With DFT (r2SCAN), we obtain for MoRe2B4C (P3m1) a formation energy of -0.34 eV/atom.
With a fit to the RPA's screening (on r2SCAN's bands), we obtain for InK<sub>2</sub>NaP<sub>2</sub> (Ibam, orthorhombic) an inverse range of the screening of 1.13 Å⁻¹.